Computed values

With DFT (r2SCAN), we obtain for InGaZnO4 (R3m) with W on 6.25% of the Zn sites (7.7×10²⁰ cm⁻³) (crystal with Ga and Zn in separate layers, periodic array of neutral dopants, at the undoped r2SCAN lattice, site symmetry 3m, no spin-orbit coupling) (remark: not checked against measurements) a mean energy of the lowest minority-spin W d level in the conduction band (above the valence band edge) of 4.34 eV, a bottom of the lowest minority-spin W d level in the conduction band (above the valence band edge) of 4.25 eV, a top of the lowest minority-spin W d level in the conduction band (above the valence band edge) of 4.44 eV, a filling of the lowest minority-spin W d level in the conduction band of 0.0 % and a share on W of the lowest minority-spin W d level in the conduction band of 60 %.